Crystal; Symmetry; System; Method; Relative change in the (11-20) interplanar spacing [%]
delafossite YCuO2; R-3m; (11-20) plane strained biaxially by -2%; r2SCAN; 1.796
InGa3As2Sb2; R3m; -3% biaxial strain in the (11-20) plane; r2SCAN; 2.169
Hf2InN; P63/mmc; (11-20) plane strained biaxially by +2%; r2SCAN; -1.134
In5GaP5As; P3m1; (11-20) plane strained biaxially by +2%; r2SCAN; -1.235
BaV2PdO8; P-3; (11-20) plane strained biaxially by -2%; r2SCAN; 1.257
BaSrAsI; R3m; +0.8% biaxial strain in the (11-20) plane; HSE06; -0.476
MgIr2Sn2; P-3m1; (11-20) plane strained biaxially by -1.5%; r2SCAN; 1.480
ZrAuZn4; P6/mmm; (11-20) plane strained biaxially by +1.6%; r2SCAN; -1.176